| Compound | System | Functional | Remark | Mean length of the stretching bonds [Å] |
|---|---|---|---|---|
| amorphous SiO2 with 4.1 OH per nm² | band of the antisymmetric C-H stretch of CH3 bonded to C (mixed with the antisymmetric C-H stretch of CH3 bonded to N; 3 modes per cell) at the reacting site before the step (O)2Hf(NEtMe)2* + H2O → (O)2Hf(NEtMe)(OH)* + HNEtMe (earlier: Hf(NEtMe)4 binds at O-H and loses NEtMe as HNEtMe, then the grafted group loses NEtMe as HNEtMe to another O-H), 1.5 nm² cell | PBEsol | one small patch, and a learned potential made the glass | 1.102 |